DFT results

We ran MACE-MPA-0 (machine-learned potential) on Ti2CSb(10-10) (No. 194) (8.3 Å film) and found that its surface formation energy is 1.93 J/m^2. When PdSr2(001) (No. 62) (19.3 Å film) is calculated with r²SCAN+SOC, the WF is 2.52 eV. When Zn3S2Se(10-10) (No. 157) (11.5 Å film) is calculated with HSE, the calculated min. direct gap is 3.350 eV. When ZrHf5S2Se10 (No. 1) is calculated with rev-vdW-DF2, the volume is 24.5 Å³ per atom. When Sc3As2S(010) (No. 71) (8.0 Å film) is calculated with GGA-PBEsol, the surface formation energy is 0.74 J/m^2. When CoNdSi3 (No. 107) is calculated with r²SCAN+SOC, the DOS within ~0.4 eV of E_F is 0.699 states/eV per atom, the maximum spin magnetic moment on a single atom is 2.860 μ_B and the highest atom-resolved orbital moment m_L in absolute value is 1.689 μ_B. When Li3ClI2 (No. 44) is calculated with WC, the calculated largest E_g near the Fermi energy is 4.089 eV and the calculated HOMO-LUMO energy gap ΔE_HL is 4.089 eV. We ran r²SCAN+rVV10 on Pb replacing Te (next to 3 As) in Ge2As2Te5 (No. 164) (5% Pb) and found that its a-axis lattice constant is 4.112 angstrom, its c lattice constant is 16.74 angstrom, its average nearest-neighbor distance at the 3-coordinate dopant site is 2.911 angstrom and its change in cell volume per atom is -0.848 %. When MgZnCd4S2Se4 (Cm) is calculated with r²SCAN, the heat of formation is -0.91 eV/atom. We ran r²SCAN on NbHf5TiC7 (No. 8) and found that its DOS within ~0.4 eV of E_F is 0.183 states/eV per atom. When MgVCo2 (P4/mmm) is calculated with GGA-PBEsol, the magnetic moment per atom is 0.24 Bohr magnetons per atom. When Ga5Ti2(100) (No. 127) (4.5 Å film) is calculated with v2-sregTM, the WF is 3.91 eV. We ran r²SCAN-L on Ta replacing vanadium (13-fold site) in Pd2V3 (No. 139) (1 in 15) (remark: doubtful: it includes the strain energy of another functional's geometry) and found that its energy of substitution is -0.01 eV. We ran HSE on PdCo4Hf5(110) (No. 123) (8.8 Å film) and found that its magnetic moment per atom is 0.30 Bohr magnetons per atom. We ran r²SCAN+rVV10 on Cd replacing Pd (next to 12 Pd) in Pd7Ti (No. 12) (1 in 28) and found that its energy of substitution is -0.92 eV. We ran GGA-PBEsol on Sn7In6(0001) (No. 166) (10.1 Å film) and found that its surface formation energy is 0.48 J/m^2. We ran GGA-PBEsol on the (100) surface of InAl2Sb3 (C2) (20.0 Å film) and found that its ionization potential (IP) is 4.73 eV. We ran r²SCAN+D3(BJ) on In4Cu4SeS7 (No. 44) (remark: doubtful: it includes the strain energy of another functional's geometry) and found that its heat of formation is -0.67 eV/atom. When NbK3Se2Te2(110) (No. 42) (8.1 Å film) is calculated with HSE, the calculated min. direct gap is 2.312 eV. We ran r²SCAN on alpha2-AlTi3(10-11) (16.8 Å film) and found that its WF is 3.98 eV. When In replacing Ti in B2 RuTi (No. 221) (1 in 16) is calculated with GAM (remark: doubtful: it includes the strain energy of another functional's geometry), the energy of substitution is 1.20 eV. We ran GGA-PBEsol on Nb replacing Ca in Hf3CaN4 (No. 194) (1 in 6) and found that its energy of substitution is 1.36 eV. We ran r²SCAN on HfNb2Mo3N6 (P312) and found that its DOS within ~0.4 eV of E_F is 0.369 states/eV per atom. When the (10-10) surface of MnNi5 (P-62m) (7.4 Å film) is calculated with MEAM (force field), the surface formation energy is 1.87 J/m^2. When As replacing Te (site 2 of 3) in Cd2Mg2SeTe3 (No. 5) (1 in 12) is calculated with GGA-PBEsol (remark: doubtful: the moment doesn't fit the electron count, so bands are partly filled on this k-mesh), the total magnetic moment per cell is 0.657 μ_B and the maximum spin magnetic moment on a single atom is 0.157 μ_B. When Ga replacing Sn (site 2 of 3) in Sn5Pd2Mg4 (No. 10) (1 in 15) is calculated with HSE (remark: doubtful), the energy of substitution is -0.02 eV. We ran r²SCAN+rVV10 on NiMnSc2O6(010) (No. 14) (10.7 Å film) (remark: not the ground state) and found that its magnetic moment per atom is 0.50 Bohr magnetons per atom. When NaRhF6 (Fm-3m) is calculated with SevenNet-l3i5 (machine-learned potential), the shear modulus (VRH average) is 6.84 GPa, the modulus of elasticity (Hill average) is 18.59 GPa, the elastic stiffness c11 is 48.22 GPa, the elastic stiffness c12 is 8.81 GPa, the elastic stiffness c44 is 2.73 GPa and the VRH Poisson's ratio is 0.359. We ran GGA-PBEsol on a (010) film of Tl4InI5 (about 10 Å thick, with Na for the outermost In) and found that its ionization potential (IP) is 5.01 eV. When a neutral Zn vacancy (site 1 of 5) in Cd2Zn5S7 (R3m) (42-atom cell, from the pure elements) is calculated with HSE (remark: doubtful: it includes the strain energy of another functional's geometry), the E_form is 5.33 eV. When a neutral Zr vacancy defect (next to 1 C and 2 O) in Zr4CO (No. 10) (24-atom cell) is calculated with GGA-PBEsol, the DOS within ~0.4 eV of E_F is 0.791 states/eV per atom. We ran SCAN+rVV10 on the (110) surface of TaNi2Ga (Fm-3m) (10.4 Å film) and found that its DOS within ~0.2 eV of E_F is 0.605 states/eV per atom.